DFT results

BaEuI₂Br₂ in No. 13 was studied in r²SCAN+rVV10, where its I 5p-band center vs. VBM (occupied states) equals -3.37 eV, its electron occupation of the 4p subshell per bromine atom equals 5.5 and its Br 4p-band center vs. VBM (occupied states) equals -4.77 eV. Within r²SCAN+rVV10, Cd₃Ga₂Te₆ in No. 5 is found to have a Te 5s-band center vs. VBM (occupied states) of -10.92 eV, an electron occupation of the 5p subshell per tellurium atom of 4.6 and a Te 5p-band center vs. VBM (occupied states) of -2.23 eV. Within r²SCAN+rVV10, TlSrZnBr₅ in No. 15 is found to have a Br 4p-band center vs. VBM (occupied states) of -1.25 eV. Within r²SCAN+rVV10, Rb₆AlAs₃ in No. 11 is found to have an As 4p-band center vs. VBM (occupied states) of -1.08 eV. Rb₂PbSnCl₆ in No. 14 was studied in r²SCAN+rVV10, where its Sn 5s-band center vs. VBM (occupied states) equals -5.14 eV, its electron occupation of the 5p subshell per tin atom equals 1.3, its electron occupation of the 3p subshell per chlorine atom equals 5.6 and its Cl 3p-band center vs. VBM (occupied states) equals -3.17 eV. Cs3Hg2PaSe6 in C2/m was studied in r²SCAN+rVV10, where its Pa 5f-band center vs. VBM (occupied states) equals -0.76 eV, its electron occupation of the 4p subshell per selenium atom equals 4.8 and its Se 4p-band center vs. VBM (occupied states) equals -1.41 eV. CdAl4Sb4S in R3m was studied in r²SCAN+rVV10, where its Sb 5p-band center vs. VBM (occupied states) equals -2.50 eV, its electron occupation of the 3p subshell per sulfur atom equals 5.0 and its S 3p-band center vs. VBM (occupied states) equals -3.72 eV. Within r²SCAN+rVV10, Cs3AsBr6 in P21/c is found to have a Br 4p-band center vs. VBM (occupied states) of -1.31 eV. CsCuScCl₅ in No. 15 was studied in r²SCAN+rVV10, where its Cl 3p-band center vs. VBM (occupied states) equals -3.69 eV. Within r²SCAN+rVV10, RbAgThSe₃ in No. 63 is found to have a Th 5f-band center vs. VBM (occupied states) of -1.01 eV, an electron occupation of the 4p subshell per selenium atom of 4.7 and a Se 4p-band center vs. VBM (occupied states) of -1.76 eV. KAg₂TaSe₄ in No. 40 was studied in r²SCAN+rVV10, where its Se 4p-band center vs. VBM (occupied states) equals -2.58 eV. Within r²SCAN+U+rVV10, MnIn₅Br₈ in No. 160 is found to have a Br 4p-band center vs. VBM (occupied states) of -2.84 eV. In₄Ti₃Br₁₂ in No. 8 was studied in r²SCAN+U+rVV10, where its Br 4p-band center vs. VBM (occupied states) equals -3.15 eV. Within r²SCAN+rVV10, Na4Y3ScTe8 in R-3m is found to have a Te 5p-band center vs. VBM (occupied states) of -1.94 eV. Hg11Ga4P4Cl16 in C2/m was studied in r²SCAN+rVV10, where its P 3p-band center vs. VBM (occupied states) equals -2.73 eV, its electron occupation of the 3p subshell per chlorine atom equals 5.5 and its Cl 3p-band center vs. VBM (occupied states) equals -2.69 eV. Within r²SCAN+rVV10, KYMnS₃ in No. 63 is found to have a S 3p-band center vs. VBM (occupied states) of -2.35 eV. Within r²SCAN+rVV10, BaYAgSeS₂ in No. 63 is found to have a Se 4p-band center vs. VBM (occupied states) of -2.47 eV, an electron occupation of the 3p subshell per sulfur atom of 5.0 and a S 3p-band center vs. VBM (occupied states) of -2.17 eV. Within r²SCAN+rVV10, Bi₂MnSe₄ (manganese bismuth selenide) in No. 12 is found to have a Se 4p-band center vs. VBM (occupied states) of -2.49 eV. Within r²SCAN+rVV10, K2AgAlAs2 in Ibam is found to have an As 4s-band center vs. VBM (occupied states) of -10.27 eV, an electron occupation of the 4p subshell per arsenic atom of 4.3 and an As 4p-band center vs. VBM (occupied states) of -2.21 eV. Within r²SCAN+rVV10, Y₂TiTe₄ in No. 12 is found to have a Te 5p-band center vs. VBM (occupied states) of -3.01 eV. Li2ZnSnTe4 in Pc was studied in r²SCAN+rVV10, where its Te 5s-band center vs. VBM (occupied states) equals -10.58 eV, its electron occupation of the 5p subshell per tellurium atom equals 4.8 and its Te 5p-band center vs. VBM (occupied states) equals -1.79 eV. Within r²SCAN+rVV10, ScPSe₂S₂ in No. 2 is found to have a S 3p-band center vs. VBM (occupied states) of -2.76 eV. NpHI₂ in No. 8 was studied in r²SCAN+rVV10, where its I 5p-band center vs. VBM (occupied states) equals -2.79 eV. Within r²SCAN+rVV10, YAlTe₂ in No. 6 is found to have a Te 5p-band center vs. VBM (occupied states) of -3.86 eV. Within r²SCAN+rVV10, RbSbBr₆ in No. 15 is found to have a Br 4p-band center vs. VBM (occupied states) of -1.42 eV. Within r²SCAN+rVV10, RbK₂LaI₆ in No. 146 is found to have a La 4f-band center vs. VBM (occupied states) of -0.42 eV, an electron occupation of the 5p subshell per iodine atom of 5.5 and an I 5p-band center vs. VBM (occupied states) of -0.72 eV. Within r²SCAN+rVV10, KBi2Cl7 in P-1 is found to have a Cl 3p-band center vs. VBM (occupied states) of -1.42 eV. Within r²SCAN+rVV10, La2Mn2Se5 in Ima2 is found to have a Se 4p-band center vs. VBM (occupied states) of -3.15 eV. CdGaCl₅ in No. 15 was studied in r²SCAN+rVV10, where its Cl 3p-band center vs. VBM (occupied states) equals -1.53 eV. Within r²SCAN+rVV10, Na3SrEu2Bi3 in Amm2 is found to have a Bi 6p-band center vs. VBM (occupied states) of -1.98 eV. Within r²SCAN+rVV10, K2TeCl6 in P21/c is found to have a Cl 3p-band center vs. VBM (occupied states) of -2.08 eV. Within r²SCAN, Ag₂Al₂SeS₃ in No. 5 is found to have a S 3p-band center vs. VBM (occupied states) of -3.04 eV.